Computed values

- isolated neutral Tc–Hf diatomic system, lowest-energy spin-unrestricted solution found: scalar-relativistic r2SCAN S² expectation value at an internuclear distance of 0.35 Å 0.76, S² expectation value at an internuclear distance of 0.4 Å 3.76, S² expectation value at an internuclear distance of 0.45 Å 0.75, S² expectation value at an internuclear distance of 0.5 Å 0.75, S² expectation value at an internuclear distance of 0.6 Å 0.75, S² expectation value at an internuclear distance of 0.7 Å 0.76
- TiCl4 adsorbed on bare NiAl(110), coverage 1.08 per nm², intact: vdW-DF2 minimum Ti-Ni distance between adsorbate Ti and surface Ni 2.33 angstrom